Simulation summary

monoclinic Ti5Co2 [C2/c], at a pressure of 15 GPa by WC (remark: doubtful: the average over energy may be far from the value at the Fermi level itself, and can even change the other way) → electronic density of states near the Fermi level (within about 0.4 eV) 1.068 states/eV per atom
tetragonal ScTa2Ga4 [I4/mmm] by HSEsol → C33 304.6 GPa, C44 78.27 GPa, Voigt-Reuss-Hill Poisson ratio ν_VRH 0.247, longitudinal sound velocity vl (polycrystalline) 5.218 km s⁻¹, isotropic aggregate VS 3.023 km s⁻¹, elastic Debye temperature θD 390.1 K
tetragonal K2NaSnOF5 [I4mm] by DFT (r2SCAN) → electron band mass 0.59 m₀
orthorhombic UIrSi [Pnma], +1% (001) biaxial strain by DFT (r2SCAN) → electronic density of states near the Fermi level (within about 0.4 eV) 0.992 states/eV per atom, spin polarisation in the vicinity of the Fermi level 32.01 %, maximum local spin moment 1.881 μB
monoclinic Si2CGe [C2/m] by DFT (PBEsol) (remark: doubtful: a label or description may not fit the structure that was computed) → formation energy per atom 0.98 eV per atom
hexagonal UHg2 [P6/mmm] by DFT (r2SCAN) (remark: doubtful; without LO-TO splitting) → ω_max(Γ) 111 1/cm
rhombohedral BaBi2Sc2S7 [R32] by SevenNet-l3i5 (machine-learned potential) → formation energy per atom -1.11 eV per atom
monoclinic Al8P5As3 [Pm] by DFT (LDA) → direction-averaged hole mass mh (harmonic mean) 0.308 m₀
orthorhombic SnSi3O8 [Cmmm] by TM → average volume per atom 8.9 Å³/atom
rhombohedral Ni2AuAl4 [R-3m] by MACE-MPA-0 (machine-learned potential) → bulk modulus 102 GPa
tetragonal Mn5CoPd3Pt [P4mm] by DFT (r2SCAN) → net magnetization 2.34 μB/atom
cubic SrPtF6 [Fm-3m], +4.5% equibiaxial strain in (001), other strain components zero by DFT (LDA) → E(ε) − E(0) 35.86 meV atom⁻¹, average in-plane stress (tensile positive) 5.590 GPa